{"formula": "monoclinic gallia", "case": "silicon–magnesium defect pair (Si_{Ga}–Mg_{Ga}), charge 0, at a 6-fold site of Ga and a 4-fold site of Ga, C1 symmetry, local vibrational mode: the 3rd highest of 4, mainly a stretch of O-Si", "xc": "DFT-r2SCAN", "normalized kinetic energy distribution (KED) weight in the mode for a neighboring O atom 1.65 Å away from the defect's Si": 0.48, "proportion of the vibrational mode's kinetic energy localised on the silicon of the defect": 0.28, "normalized kinetic energy distribution (KED) weight in the mode for a neighboring O atom 1.63 Å away from the defect's Si": 0.08, "normalized kinetic energy distribution (KED) weight in the mode for a neighboring O atom 1.66 Å away from the defect's Si": 0.03}
{"formula": "amorphous In-Ga-Zn-O (In:Ga:Zn = 1:4:1)", "case": "O atom (bonded to 3 Ga; 3.14 Å from the defect) at an O vacancy (charge +2; the missing O was bonded to 2 Ga and 1 Zn; nearest metals Zn at 2.0 Å, Ga at 2.3 Å, Ga at 2.6 Å, In at 3.0 Å and Ga at 3.7 Å)", "xc": "DFT-r2SCAN", "remark": "such values missed their lab check; a learned potential made the glass; includes a lasting rearrangement of the glass", "C_Q(¹⁷O) [MHz]": 4.87, "ηQ": 0.53}